First-principles data

| compound | system | theory | remark | result |
|---|---|---|---|---|
| 4-layer stack of InSe in AbbA CaaC BccB CbbC stacking | sites lettered from the bottom, anions in capitals | r²SCAN+rVV10 | - | perpendicular separation of neighbouring atomic planes across the gap between layers 1 and 2 from the bottom 3.119 Å; perpendicular separation of neighbouring atomic planes across the gap between layers 2 and 3 from the bottom 3.112 Å; perpendicular separation of neighbouring atomic planes across the gap between layers 3 and 4 from the bottom 3.164 Å |
| 5-layer stack of MoS2 in AbA BcB CaC AcA BaB stacking | sites lettered from the bottom, anions in capitals | rev-vdW-DF2 | not checked against measurements | perpendicular separation of neighbouring atomic planes across the gap between layers 1 and 2 from the bottom 3.018 Å; perpendicular separation of neighbouring atomic planes across the gap between layers 2 and 3 from the bottom 3.017 Å; perpendicular separation of neighbouring atomic planes across the gap between layers 3 and 4 from the bottom 3.040 Å; perpendicular separation of neighbouring atomic planes across the gap between layers 4 and 5 from the bottom 3.018 Å |